Computed values

The reaction [C4H12NSi]* + Mo(C6H6)2 → [C4H12NSi]Mo(C6H6)* + C6H6 at a full inhibitor layer of bis(dimethylamino)dimethylsilane (bound by SiMe2(NMe2)2 + H* → SiC4H12N* + C2H7N; 2.1 per nm²) on a-SiO2 (4.1 OH/nm²) (slab cell with a surface area of 1.45 nm²) was studied in HSE06-D3(BJ)//r2SCAN+rVV10 (remark: not checked against measurements; a structure isn't fully relaxed; one patch of a glass that a learned potential made; the slab has a lower form), where its E(separated products) − E(separated reactants) equals 1.91 eV. The reaction AlMe2(OiPr) → AlMe(OiPr)* + Me* (AlMe2(OiPr) = isopropoxodimethylaluminium) at a full inhibitor layer of bis(dimethylamino)dimethylsilane (bound by SiMe2(NMe2)2 → SiC6H17N2* + ½ H2; 1.9 per nm²) on bare Ru(0001) (1.57 nm² cell) was studied in rev-vdW-DF2//r2SCAN+rVV10 (remark: not checked against measurements; the inhibitors move aside, over an unknown barrier), where its reaction energy before product desorption, relative to the separated reactants equals -0.83 eV.